DFT results

Calculations on the (100) surface plane of Co-Ni compound CoNi6 [C2/m, #12] (9.9 Å thick film) with PBEsol yield a magnetic moment of 0.8 μB per atom. With WC, we obtain for the (111) surface of L12 Ni3Fe [Pm-3m] (4.0 Å film) a magnetic moment of 1.2 μB per atom.